We ran HSE06 on the point defect Al_Cu in AgCuAl₂Te₄ (I4̄, tetragonal) and found that its transition level above valence band (+2/0) is 1.14 eV and its transition level below conduction band (+2/0) is 0.99 eV.